Computed values

At the r2SCAN level, Ag3 Cu1 (space group P6̄m2) shows an E_f of 0.1 eV/atom.